MACE-MPA-0 (machine-learned potential) predicts that TiAl [Amm2] (remark: doubtful: the cell and its end members may not have kept one structure) has a mixing energy relative to Ti and Al in the P63/mmc structure of -291.4 meV per atom.